crystal	space group	case	functional	remark	result
ordered CdSn0.5Ge0.5As2	Aem2, no. 39	-	GGA-PBEsol	-	energy relative to the I-42m order -2.943 meV/atom
carbon diselenide	Pbcn, no. 60	-	vdW-DF3-opt2	doubtful	hole mass (harmonic mean over directions) 0.969 m_e
PbGe2SSe2	Imm2, no. 44	at a pressure of 6 GPa	CHGNet 0.3.0 (machine-learned potential)	-	volume 22.2 Å³ per atom
TiNbAl6	Cmme, no. 67	-	MACE-MPA-0 (machine-learned potential)	-	volume 15.5 Å³ per atom